DFT results

HSE06 predicts that a neutral P vacancy in Fr2GeP2 (space group Ibam) (30-atom cell, from the pure elements) has an E$_{form}$ of 1.8 eV. rSCAN gives the neutral Y self-interstitial in Y$_8$CSe$_3$S$_4$ (space group R$\bar{3}$m) (pure-element reservoirs, 32-atom supercell) (remark: doubtful: it includes the strain energy of another functional's geometry) an E$_{form}$ of 5.0 eV. PBEsol predicts that a neutral vacant Fe site (site 1 of 6) in MnFe$_{14}$Zn (space group Cmmm) (pure-element reservoirs, 32-atom supercell) has an E$_{form}$ of 2.5 eV. r2SCAN+rVV10 gives a neutral vacant O site in Ca$_3$CoMnO$_6$ (space group R$\bar{3}$c) (pure-element reservoirs, 44-atom supercell) (remark: doubtful: it includes the strain energy of another functional's geometry) an E$_{form}$ of 2.7 eV. HSE06 predicts that a neutral vacant Pt site (next to 12 Pt) in Pt$_7$Al (space group Fm$\bar{3}$m) (Al-rich environment, 32 atoms per supercell) (remark: doubtful: it includes the strain energy of another functional's geometry) has an E$_{form}$ of 0.8 eV. HSE06 gives the neutral H interstitial in Pd$_2$AuIn (space group P4/mmm) (pure-element reservoirs, 32-atom supercell) (remark: doubtful: it includes the strain energy of another functional's geometry) an E$_{form}$ of 0.2 eV. PET-MAD-S 1.6 (machine-learned potential) gives a neutral Pt vacancy in Pt2CuGa (space group I4/mmm) (32-atom cell, from the pure elements) an E$_{form}$ of 1.5 eV. r²SCAN predicts that a neutral vacant Ga site (site 1 of 5) in Ga$_5$AlAs$_2$Sb$_4$ (space group Pm) (pure-element reservoirs, 24-atom supercell) (remark: doubtful) has an E$_{form}$ of 2.4 eV. r2SCAN+D3(BJ)+SOC predicts that a neutral vacant Ba site in BaHfAs$_2$ (space group P6$_3$/mmc) (pure-element reservoirs, 32-atom supercell) (remark: doubtful: it includes the strain energy of another functional's geometry) has an E$_{form}$ of 4.0 eV. HSE06 predicts that a neutral Ga interstitial in Ba4Ga2O (space group P21/m) (28-atom cell, from the pure elements) (remark: doubtful: it includes the strain energy of another functional's geometry) has an E$_{form}$ of -0.9 eV. r2SCAN+rVV10 predicts that a neutral B interstitial in CrPt2 (space group Fmmm) (36-atom cell, Cr-rich) (remark: doubtful: it includes the strain energy of another functional's geometry) has an E$_{form}$ of 0.6 eV. r2SCAN+D3(BJ)-ATM predicts that a neutral vacant La site in BaLa$_2$Pt (space group R$\bar{3}$m) (pure-element reservoirs, 28-atom supercell) has an E$_{form}$ of 2.0 eV. PBEsol predicts that the neutral In self-interstitial in In$_6$P$_4$AsSb (space group C2) (pure-element reservoirs, 36-atom supercell) (remark: doubtful) has an E$_{form}$ of 2.4 eV. r2SCAN+SOC gives the neutral H interstitial in TiTaW$_2$ (space group P4mm) (pure-element reservoirs, 32-atom supercell) (remark: doubtful: it includes the strain energy of another functional's geometry) an E$_{form}$ of -0.6 eV. optB88-vdW gives a neutral Li interstitial in Si6Ge5Sn (space group Pm) (24-atom cell, from the pure elements) (remark: doubtful: it includes the strain energy of another functional's geometry) an E$_{form}$ of 0.4 eV. PBEsol predicts that the neutral O interstitial in WC-type ZrSe (Se-rich environment, 54 atoms per supercell) has an E$_{form}$ of -3.7 eV. LDA predicts that a neutral Ga vacancy (next to 4 P) in In4Ga2P5As (space group Pm) (24-atom cell, from the pure elements) (remark: doubtful: it includes the strain energy of another functional's geometry) has an E$_{form}$ of 4.4 eV. PBEsol predicts that a neutral vacant Zn site (next to 2 Zn) in Sr$_3$Zn$_3$Al (space group P$\bar{1}$) (pure-element reservoirs, 28-atom supercell) has an E$_{form}$ of 0.7 eV. HSE06 gives a neutral vacant Ti site in Ti$_3$Ga$_2$N (space group P4$_1$32) (pure-element reservoirs, 24-atom supercell) (remark: doubtful: it includes the strain energy of another functional's geometry) an E$_{form}$ of 3.0 eV. r2SCAN+D3(BJ) predicts that the neutral Ar interstitial in KNaTeBr$_6$ (space group P312) (pure-element reservoirs, 27-atom supercell) has an E$_{form}$ of 0.3 eV. r²SCAN predicts that a neutral vacant Na site in NaC$_2$O$_2$ (space group P2$_1$/c) (pure-element reservoirs, 40-atom supercell) has an E$_{form}$ of 3.9 eV. rMS-RPBEl gives a neutral Nb vacancy (site 1 of 2) in HfNb2TiO8 (space group Pmm2) (24-atom cell, from the pure elements) (remark: doubtful: it includes the strain energy of another functional's geometry) an E$_{form}$ of 3.6 eV. SevenNet-0 (machine-learned potential) gives a neutral Si-on-Ag antisite (site 4 of 4) in CaAg$_4$Al$_8$Si (space group P4mm) (pure-element reservoirs, 28-atom supercell) an E$_{form}$ of 0.2 eV. HSE06 gives the neutral O interstitial in Ta$_4$NbMo$_3$ (space group Pmmm) (pure-element reservoirs, 32-atom supercell) (remark: doubtful: it includes the strain energy of another functional's geometry) an E$_{form}$ of -2.9 eV.